transition-state theory on r2SCAN+rVV10 run on amorphous HfO2 with 6.7×10¹⁴ OH/cm², reaction [C3H4F3S]* + HfCl4 → Cl* + [C3H4F3S]HfCl3 at a full inhibitor layer of CF3C2H4SH (bound by CF3C2H4SH + OH* → C3H4SF3* + H2O; 3.3 per nm²), 1.19 nm² cell, gas at 10 Pa (remark: not checked against measurements; from a constrained structure, not a true saddle; in the adsorbed product the ligand only bridges to the surface; one patch of a glass that a learned potential made; the constraint may raise the top; the products lie above the transition state; the separated products may be too high; with estimated vibrations) finished: log10 of the net rate per site in s⁻¹, ignoring competing reactions (150 °C) = 2.3, log10 of the net rate per site in s⁻¹, ignoring competing reactions (250 °C) = 2.9, log10 of the net rate per site in s⁻¹, ignoring competing reactions (350 °C) = 2.3
r2SCAN+rVV10 run on W (110), bare, reaction HfCp(OMe)3 → C8H13HfO3* + H* (by C-H scission; HfCp(OMe)3 = (cyclopentadienyl)trimethoxohafnium) at a full inhibitor layer of butanethiol (bound by BuSH → C4H9S* + ½ H2; 6.1 per nm²), less one molecule per cell,, 1.48 nm² cell (remark: an unconfirmed saddle; the inhibitors move aside, over an unknown barrier; the reference layer relaxed to a lower form) finished: reacting C-H distance at the transition state = 1.37 Å, reacting H-W distance at the transition state = 1.82 Å, reacting C-W distance at the transition state = 2.36 Å
rev-vdW-DF2//r2SCAN+rVV10 run on methylated amorphous SiO2 (a model of SiOCH), with 2.8 Si-CH3 and 1.4 OH per nm², reaction O-H* + Mn(EtCp)2 → O-Mn(EtCp)* + EtCpH (Mn(EtCp)2 = bis(ethylcyclopentadienyl)manganese), 1.45 nm² cell (remark: not checked against measurements; one patch of a glass that a learned potential made; the gas's spin state is unsure; the slab may have a lower form) finished: reaction energy (from the separated reactants to the adsorbed products) = -1.23 eV, reaction energy (from the separated reactants to the separated products) = -0.45 eV, reaction energy (from the separated reactants to the separated products, with the surface annealed) = -0.59 eV
r2SCAN+rVV10 run on bare TiN(100) slab, reaction RuO4 → RuO3* + O* at a full inhibitor layer of diethyl sulfide (bound by Et2S → C2H5S* + C2H5*; 2.2 per nm²), 1.78 nm² cell (remark: not checked against measurements; an unconfirmed saddle; other bonds change too) finished: transition-state energy (relative to the separated reactants) = -5.41 eV, shift of the transition-state energy by the inhibitor (inhibited less uninhibited surface, each at its best site) = 1.58 eV
rev-vdW-DF2//r2SCAN+rVV10 run on Cu (111), bare, reaction Rh(acac)3 → Rh(acac)2* + acac* (Rh(acac)3 = tris(acetylacetonato)rhodium), 1.48 nm² cell (remark: r2SCAN+rVV10 missed its lab check on barriers; a lower, reacted state exists) finished: activation barrier (from the adsorbed state) = 0.98 eV